Calculated properties

cubic gallium phosphide, Cr on the Ga site, charge 0, spin 3/2, about C3v symmetry, nucleus: Ga with 4 P at 2.35 to 2.36 Å, 3.81 Å from the atom with the most spin, mean of 3 alike by r2SCAN on HSE06 geometries (remark: the isotropic part lacks core polarization; in a test radical the isotropic part was over 25% off the all-electron value) → A$_{iso}$(⁶⁹Ga) 13.2 MHz, dipolar hyperfine coupling T(⁶⁹Ga) (A∥ = A$_{iso}$ + 2T) 0.24 MHz
wurtzite GaN in P63mc, Mn on Ga's site next to a vacancy of N, charge +2, spin 3/2, about Cs symmetry, nucleus: Ga with 4 N at 1.93 to 1.99 Å, 3.17 Å from the atom with the most spin, mean of 2 alike by PBEsol on HSE06 geometries (remark: may be spin-contaminated; the isotropic part lacks core polarization) → A$_{iso}$(⁶⁹Ga) 25.0 MHz, dipolar hyperfine coupling T(⁶⁹Ga) (A∥ = A$_{iso}$ + 2T) 1.87 MHz
β-gallium oxide, pair made of Zn on the Ga site and N on the O site, charge +2, spin 1, on the Ga site with 4 O at a mean 1.84 Å and the O site with 3 Ga at a mean 1.91 Å, about C1 symmetry, nucleus: Ga with 5 O at 1.89 to 2.04 Å, 2.44 Å from the atom with the most spin by HSE06 (remark: the ground state is unsure; the isotropic part lacks core polarization) → A$_{iso}$(⁶⁹Ga) -13.6 MHz, dipolar hyperfine coupling T(⁶⁹Ga) (A∥ = A$_{iso}$ + 2T) 3.78 MHz
zinc-blende GaAs in F-43m, Si on Ga's site next to a vacancy of Ga, charge 0, spin 1, about C1 symmetry, nucleus: Ga with 4 As at 2.45 to 2.52 Å, 5.95 Å from the atom with the most spin by HSE06 (remark: the ground state is unsure; the isotropic part lacks core polarization) → A$_{iso}$(⁶⁹Ga) 33.3 MHz, dipolar hyperfine coupling T(⁶⁹Ga) (A∥ = A$_{iso}$ + 2T) 3.45 MHz